Computed values

crystal & case & functional & remark & relative enthalpy at 298 K (vs. separated reactants) [kJ mol⁻¹] \\
\hline
product complex of the gas-phase reaction Si(CH3)3(NHSi(CH3)3) + Si(OH)(OSiH3)3 → Si(CH3)3(OSi(OSiH3)3) + Si(CH3)3(NH2) & singlet; second reactant: a molecular model of a lone silanol; surface modeled: silica & PW6B95-D3(BJ)//ωB97X-D3(BJ) & not checked against measurements & -95.7 \\